Calculated properties

vdW-DF-cx+SOC predicts that tetragonal Mn4Pd4Pt5 [I4/m] has a magnetization M of 1.30 μB per atom.
DFT-HSE06 gives ScTi2BiO6 [I4mm] a magnetization M of 0.20 μB per atom.
DFT-HSE06 gives orthorhombic Cu2CrGeSe4 [Pmn21] a magnetization M of 0.50 μB per atom.
SCAN+rVV10 predicts that tetragonal Ti2MnFeIr2Al2 [P-4m2] (with the lattice vectors of Hf2MnFeIr2Al2) has a magnetization M of 0.48 μB per atom.